First-principles data

HSE03 predicts that Ba2Pd2TeSeO12 (C2) (on the lattice of Ca2Pd2TeSeO12) has a calculated band gap of 3.12 eV.